wolframite-type magnesium tungsten oxide (001) (space group P2/c, monoclinic), 7.5 Å thin film
functional: DFT-PBE
CBM depth below vacuum: 4.13 eV

trigonal tellurium (0001) (space group P3121, trigonal), 6.0 Å thin film
functional: PBE+D3(BJ)
calculated energy gap: 0.60 eV
experiment: bulk Te (hexagonal, P3121): band gap = 0.33 eV

rock-salt strontium monoselenide (space group Fm-3m, cubic)
functional: r2SCAN0
calculated energy gap: 4.08 eV
experiment: band gap = 3.81 eV (NaCl type, single crystal, 2 K, indirect, X conduction band to Gamma valence band)

Cd2TiSnO6 (space group R3)
functional: DFT-PBEsol
cell volume per atom: 12.4 Å³/atom

Zn4TeSe2S (space group P-42m, tetragonal), neutral Se_S defect, 32-atom supercell, elemental reference states
functional: DFT-PBE
remark: doubtful: it includes the strain energy of another functional's geometry
energy of formation: 0.31 eV

L10 NiFe (110), 10.5 Å thin film
functional: DFT-PBEsol
electronic DOS in a window of about ±0.2 eV centered on the Fermi energy: 0.912 states/eV per atom
spin polarisation near the Fermi level: -51.06 %
maximum atom-resolved spin moment: 2.901 μ_B

HfZrTiN3 (space group Imm2, orthorhombic)
functional: DFT-PBEsol
a: 3.137 angstrom
lattice constant b: 4.437 angstrom
unit-cell edge length c: 9.399 angstrom
ρ: 9.130 g/cm3
average nearest-neighbour interatomic distance: 2.188 angstrom
minimum nearest-neighbour distance: 2.178 angstrom

ZnCdIn4Se8 (space group C2, monoclinic)
functional: HSE06@PBE
calculated energy gap: 1.63 eV